{"formula": "CaYSi2Te6", "sg": "R3", "xc": "r²SCAN+rVV10", "V/N [Å³ per atom]": 32.5}
{"formula": "Pb2PtSn3O12", "sg": "Cmmm", "xc": "r²SCAN+rVV10", "V/N [Å³ per atom]": 12.4}
{"formula": "Os2TiSi", "sg": "Fm-3m", "xc": "r²SCAN+rVV10", "V/N [Å³ per atom]": 13.4}
{"formula": "Zn2Ge5N8", "sg": "P-42m", "xc": "hybrid DFT (HSE06)", "V/N [Å³ per atom]": 11.5}
{"formula": "Ba3LaAl8", "sg": "Pmma", "xc": "DFT (r2SCAN)", "V/N [Å³ per atom]": 26.4}
{"formula": "Ba2Pa2O7", "sg": "Fd-3m", "xc": "r²SCANh", "V/N [Å³ per atom]": 17.7}
{"formula": "IrP2O6", "sg": "C2/c", "xc": "r²SCAN+rVV10", "V/N [Å³ per atom]": 12.5}
{"formula": "Rb3B4C32", "sg": "P2/m", "case": "no spin", "xc": "DFT (r2SCAN)", "V/N [Å³ per atom]": 14.6}
{"formula": "cobalt aluminate (CoAl2O4)", "sg": "Pnma", "xc": "r²SCAN+U+rVV10", "V/N [Å³ per atom]": 9.9}
{"formula": "Ni2Sn5", "sg": "P-3m1", "xc": "DFT (r2SCAN)", "V/N [Å³ per atom]": 23.1}
{"formula": "Li2BeO2", "sg": "Ibam", "xc": "DFT (r2SCAN)", "V/N [Å³ per atom]": 7.8}
{"formula": "Ga2AlN3", "sg": "Imm2", "xc": "r²SCAN+rVV10", "V/N [Å³ per atom]": 11.0}
{"formula": "Cu2Ni3Mo2O10", "sg": "R-3m", "xc": "r²SCAN+U", "V/N [Å³ per atom]": 14.8}
{"formula": "Cu6Cd5ZnAl6S18", "sg": "Cm", "case": "no spin", "xc": "r²SCANh", "V/N [Å³ per atom]": 20.2}
{"formula": "Y2HfN2", "sg": "P-3m1", "xc": "DFT (r2SCAN)", "V/N [Å³ per atom]": 16.7}
{"formula": "CsRbIn2Sb2Te2", "sg": "P21/c", "xc": "r²SCAN+rVV10", "V/N [Å³ per atom]": 41.3}
{"formula": "zinc metagermanate (ZnGeO3)", "sg": "C2/c", "xc": "DFT (r2SCAN)", "V/N [Å³ per atom]": 11.2}
{"formula": "Fe5Pt2", "sg": "I4/mmm", "xc": "DFT (r2SCAN)", "V/N [Å³ per atom]": 12.9}
{"formula": "Mg7Be15In2Te24", "sg": "P1", "xc": "HSEsol", "V/N [Å³ per atom]": 26.0}
{"formula": "NaY4C3", "sg": "P63/mmc", "xc": "DFT (r2SCAN)", "V/N [Å³ per atom]": 22.2}
{"formula": "LiYb2YSeS3", "sg": "Pnma", "xc": "DFT (r2SCAN)", "V/N [Å³ per atom]": 22.0}
{"formula": "Mn5FeCr6N12", "sg": "P4mm", "xc": "DFT (r2SCAN)", "V/N [Å³ per atom]": 9.0}
{"formula": "La3AlO6", "sg": "Pnma", "xc": "hybrid DFT (HSE06)", "V/N [Å³ per atom]": 16.9}
{"formula": "Ba2Mo2O4(OH)F7", "sg": "P-1", "xc": "DFT (r2SCAN)", "V/N [Å³ per atom]": 13.9}